We ran HSE06 on r2SCAN+rVV10 geometries on HfO2:Sn (polar orthorhombic, Pca2_1) with Sn on 6.25% of cation sites and 1.56% of O sites vacant, the vacancies uncompensated (fully relaxed, one Hf30Sn2O63 SQS, uniform switching through the tetragonal P4_2/nmc structure) (remark: the tetragonal structure is distorted) and found that its computed bandgap energy (at the transition state) is 4.22 eV. We ran ωB97M-V//ωB97X-D3(BJ) on gaseous W(C6H6)(CO)3⁺ (cation of: (benzene)tricarbonyltungsten) and found that its spin multiplicity of the ground state is 2. When an O atom (bonded to 2 In, 1 Ga and 1 Zn; to 1 In, 1 Ga and 1 Zn without the defect; 3.87 Å from the defect) at an O vacancy holding one H (charge -1; as H on metal; the missing O was bonded to 2 In and 2 Zn; nearest metals Zn at 1.6 Å, Zn at 2.2 Å, In at 2.3 Å, In at 2.6 Å and Zn at 3.1 Å) in non-crystalline InGaZnO4 is calculated with LAK on r2SCAN geometries (remark: such values missed their lab check; a learned potential made the glass; it may ionize in a larger cell; metals trap two of the electrons, and in HSE06 such forms are almost never as stable as charge +1; includes a lasting rearrangement of the glass), the ¹⁷O QCC (C_Q) is 3.37 MHz. We ran transition-state theory on optB88-vdW//r2SCAN+rVV10 on the reaction C5H7O2* + H2O → Hacac + OH* at a full inhibitor layer of acetylacetone (enol) (bound by Hacac + NH2* → C5H7O2* + NH3; 3.4 per nm²) on amorphous Si3N4 with surface densities of 4.3 NH2 and 4.3 NH per nm² (in-plane cell area 1.16 nm², pressure of the gas 10 Pa) (remark: r2SCAN+rVV10 missed its lab check on layers' densities and losses; a higher saddle may lie on the way; its edge-sharing tetrahedra may be unusually reactive; one patch of a glass that a learned potential made; the slab has a lower form) and found that its kB T² d ln k/dT for the reaction from the adsorbed state at 250 °C is 0.85 eV, its log10 of the first-order rate constant for reaction of the adsorbed species, in s⁻¹, at 250 °C is 2.6, its log10 kr (reverse reaction, kr in s⁻¹) at 250 °C is -2.2 and its log10 of the reaction probability at 250 °C is -10.1. We ran non-spin-polarized r2SCAN+rVV10//rev-vdW-DF2 on the reaction NH3* + I* → NH2* + HI* on TiN(100) (remark: the same calculation in rev-vdW-DF2 missed its lab check; these minima needn't be the lowest) and found that its forward energy barrier measured from the nearest reactant-side minimum along the reaction path is 2.515 eV and its reverse barrier from the local minimum just after the transition state is 0.007 eV. When HfCp2Me2 adsorbed on bare Mo(110) (coverage 0.89 per nm², intact) is calculated with rev-vdW-DF2 (remark: partly dissociated, with a bond stretched by over 18%; at best metastable, as a reacted form is lower in r2SCAN+rVV10), the shortest adsorbate–surface Hf–Mo distance is 2.76 angstrom. We ran rev-vdW-DF2//r2SCAN+rVV10 on HfCl4 adsorbed on a full inhibitor layer of butanethiol (bound by BuSH → C4H9S* + H*; 4.4 per nm²) on unpassivated (010)-oriented NiSi (Pnma axes, with b the smallest lattice constant) (slab cell with a surface area of 1.13 nm²) (remark: not checked against measurements; the slab has a lower form) and found that its molecular adsorption energy, E(surface + molecule) − E(surface) − E(molecule) is -0.55 eV. We ran r2SCAN-D4/SMD//B3LYP-D4 on Si–Si bond rupture on H₂O attack in aqueous medium (silicon represented by the cluster SiH(SiH3)(OH)–SiH3) (associative mechanism, in pure water, 3 extra water molecules treated explicitly) (remark: this method missed its lab check; in ωB97M-V/SMD it lies below a neighboring minimum, so is no barrier from that side) and found that its free energy of TS1 with respect to the isolated reactants at 25 °C (Si–O formation with 2 H transfers) is 73.1 kJ/mol. When HfF4 on (1×1)-H/Co(0001), H at fcc sites (molecularly adsorbed at 1.19 per nm²) is calculated with r2SCAN+rVV10 (remark: not checked against measurements), the Ead (negative values indicate attraction to the surface) is -0.42 eV. We ran ωB97M-V//ωB97X-D3(BJ) on the gas-phase dissociation CF3C≡CF⁺ → C3F3 + F⁺ (parent molecule: tetrafluoropropyne) (remark: not checked against measurements) and found that its dissociation energy D_0 is 10.93 eV. We ran HSE06 on r2SCAN geometries on an O atom (bonded to 2 In and 1 Ga; 2.89 Å from the defect) at an O vacancy holding one H (charge +1; as H on metal; the missing O was bonded to 1 In, 1 Ga and 1 Zn; nearest metals Ga at 1.7 Å, Zn at 1.9 Å, In at 2.9 Å, Zn at 3.5 Å and Ga at 3.5 Å) in amorphous mixed oxide of indium, gallium and zinc in the atomic proportions 1:2:1 (remark: such values missed their lab check; a learned potential made the glass; includes a lasting rearrangement of the glass) and found that its ¹⁷O QCC (C_Q) is 4.89 MHz. We ran r2SCAN+rVV10//rev-vdW-DF2 on SiI3N(C(CH3)(NCH(CH3)2))(CH(CH3)2)* → iPr-amd* + SiI3* on the Si-terminated NiSi2(111) surface (iPr-amd: N,N'-diisopropylacetamidinate) (remark: the same calculation in rev-vdW-DF2 missed its lab check; a lower, chelated state may have been missed) and found that its activation energy from the adsorbed reactant is 1.77 eV. When an O atom (bonded to 1 In, 1 Ga and 2 Zn; 3.29 Å from the defect) at an O vacancy holding one H (charge -1; as H on metal; the missing O was bonded to 1 In, 1 Ga and 2 Zn; nearest metals Zn at 1.9 Å, Ga at 1.9 Å, In at 2.2 Å, Zn at 2.3 Å and Zn at 3.4 Å) in amorphous mixed oxide of indium, gallium and zinc in the atomic proportions 5:1:6 is calculated with LAK on r2SCAN geometries (remark: such values missed their lab check; a learned potential made the glass; it may ionize in a larger cell; metals trap two of the electrons, and in HSE06 such forms are almost never as stable as charge +1; the sign means little, as η is near 1), the ¹⁷O QCC (C_Q) is -2.98 MHz. We ran scalar-relativistic r2SCAN on an isolated pair of neutral Co and Pb atoms (lowest electronic state found, the interaction energy over the bare nuclei's repulsion) (remark: not checked against measurements; r2SCAN's free Co atom has a configuration that isn't the lowest in CCSD(T); lacks spin-orbit coupling, which matters here) and found that its interatomic screening function at 1.6 Å separation is 0.000623, its interatomic screening function at 1.8 Å separation is 0.000189, its interatomic screening function at 2 Å separation is -2.68e-05 and its interatomic screening function at 2.2 Å separation is -0.000128. When oxygen vacancy with 2 incorporated fluorine atoms near the interface of amorphous HfO2 on amorphous In2O3 (a-In2O3 side of interface 1, d = 0.6 Å) is calculated with TASK (remark: one site in one model; shallow levels aren't counted), the thermodynamically stable charge state with EF at the valence band maximum of amorphous In2O3 is 2 e and the q at EF = E_CBM of amorphous In2O3 is 0.00 e. We ran r2SCAN+rVV10 on the reaction SiCl4(g) + H* → SiCl3* + HCl(g) (exchange with a surface group; the two bonds swap partners) at a surface Si atom that is rebonded to a step on H/Si(001)-(2×1) with rebonded SB-type steps (lateral cell area of 4.73 nm²) and found that its zero-point vibrational energy (ZPVE) correction to the barrier height, measured from the adsorbed state is -0.08 eV, its zero-point energy correction to the transition-state energy relative to the separated reactants is -0.06 eV, its ΔZPE_ads before reaction is 0.01 eV and its difference in zero-point energy between the separated products and the separated reactants (products minus reactants) is -0.05 eV. When As on Si's site next to B on Si's site in α-quartz SiO2 (P3221) (in its lowest form at each charge) is calculated with HSE06 (remark: the supercell may bias an open shell's anisotropy; not checked against measurements), the ΔEf (q = +1, EF = E_VBM) at a hydrostatic volume change ΔV/V0 = -1.5% is -71 meV, the ΔEf (q = +1, EF = E_VBM) at a hydrostatic volume change ΔV/V0 = +1.5% is 76 meV, the strain-induced shift in formation energy under -2% in-plane biaxial strain on (001), q = +1, EF = E_VBM is -156 meV, the strain-induced shift in formation energy under +2% in-plane biaxial strain on (001), q = +1, EF = E_VBM is 184 meV, the strain-induced shift in formation energy for the lowest-energy defect orientation, uniaxial stress along [100], -1% strain, q = +1, EF = E_VBM is -42 meV and the strain-induced shift in formation energy for the lowest-energy defect orientation, uniaxial stress along [100], +1% strain, q = +1, EF = E_VBM is 48 meV. We ran optB88-vdW//r2SCAN+rVV10 on an inhibitor layer of 1,3-diisopropylimidazol-2-ylidene (bound by IiPr → C9H15N2* + ½ H2) on bare ruthenium(0001) (slab cell with a surface area of 1.57 nm²) (remark: r2SCAN+rVV10 missed its lab check on layers' densities and losses) and found that its coverage at saturation, defined by site exhaustion or by further molecules gaining over 2.0 eV less than the first is 1.9 molecules per nm². We ran r2SCAN+rVV10 on a loss peak (mostly the Si-H stretch of SiH bonded to three C; the lower in wavenumber of 2 such) in the infrared difference spectrum (after less before, reacting groups only, field normal to the surface, 20 cm-1 line width) of the step SiH4(g) → SiH3* + H* (at two bonded surface atoms (bare Si and bare C)) on 4H-SiC(11-20) surface with all other sites capped by H (A_cell = 1.1 nm²) (remark: the product may have lower forms) and found that its harmonic vibrational frequency is 2136 cm^-1. When Ga on the N site (Ga_N) in hexagonal gallium nitride (charge +1, spin 3/2, about C3v symmetry, nucleus: Ga with 4 Ga at 2.33 to 2.34 Å, part of the defect and with the most spin) is calculated with HSE06, the ⁶⁹Ga quadrupole coupling constant is -0.72 MHz, the spin density integrated over the atom's Voronoi cell is 1.085 electrons, the p contribution to the site's PAW-sphere spin magnetisation is 0.749 electrons and the integrated d spin density inside the atomic PAW sphere is 0.008 electrons. When a surface Cu atom (bonded to 9 Cu, and to Cl of the adsorbate; level with the adsorbate-free surface's top heavy atom; one of 3 alike) beside the adsorbed product of the step SiH2Cl2 → SiH2Cl* + Cl* on bare Cu(111) (coverage 1.14 per nm²) is calculated with r2SCAN+rVV10 (remark: the product may have lower forms), the smallest bonded Cu–Cu distance is 2.48 angstrom, the longest Cu–Cu bond length is 2.61 angstrom and the Cu–Cl bond length to the adsorbate is 2.37 angstrom. We ran ωB97M-V//ωB97X-D3(BJ) on the gas-phase dissociation Mo(CO)5(PMe3)⁻ → Mo(CO)5⁻ + PMe3 (remark: not checked against measurements; more diffuse functions might bind the anion more; the ion is at best metastable; a dipole-bound anion wouldn't show in this basis) and found that its dissociation energy D_0 is 0.06 eV. We ran HSE06 on a Cu interstitial (Cu_i) in ceria (cerium dioxide) (#225) (remark: a lower state may be missing; this method missed its lab check on levels) and found that its zero-phonon line energy E_ZPL for capture of an electron by the defect with charge +2 is 1.90 eV, its relaxation energy E_rel (electron capture, initial charge +2) is 1.15 eV, its ⟨ħω⟩ (e⁻ capture, initial q = +2) is 43 meV, its lower bound to the Huang-Rhys S factor for electron capture at a centre in charge state +2 is 26.4, its configuration-coordinate crossing-point barrier for electron capture by the +2 charge state is 0.12 eV and its luminescence band maximum for radiative capture of an electron by the defect with charge +2 is 0.75 eV. We ran RPBE on a Ta dopant on a Cu site (Ta_Cu) in khatyrkite (copper dialuminide) (remark: not checked against measurements) and found that its algebraically smallest eigenvalue of Pij, the elastic dipole tensor (positive if the crystal expands) is 8.1 eV, its intermediate principal elastic dipole component (sign convention: positive = expansive) is 8.1 eV and its maximum eigenvalue of the elastic dipole tensor Pij (positive = expansive) is 9.2 eV.